r2SCAN+rVV10, harmonic gives trigonal TlInS (space group P31m) a lowest phonon among the waves that double the cell (negative if imaginary) by r2SCAN of 7 cm⁻¹, a highest phonon at Γ without the LO shift by r2SCAN of 203 cm⁻¹, a top of the phonon spectrum by r2SCAN of 233 cm⁻¹, a frequency of the most imaginary phonon by r2SCAN with dispersion forces (negative, or 0 if there is none) of -57 cm⁻¹ and a lowest optical phonon at Γ (negative if imaginary) by r2SCAN of -57 cm⁻¹.